DFT results

Formula, Symmetry, Case, Functional, Calculated band gap Eg [eV], lab value
MgZnO2, Pmmn, "+2% biaxial strain in the (010) plane, other dimensions held", DFT (LDA), 2.06, "Mg0.5Zn0.5O (alloy): band gap = 4.5 eV (film, metastable solid solution)"
VMo2HfO8, P-4m2, -, DFT-PBEsol, 0.00, -
SnCsClI2, Pmmm, -, PBE0, 2.83, -
PtZrS4, P2/m, -3% biaxial strain in the (100) plane, r2SCAN+rVV10, 0.58, -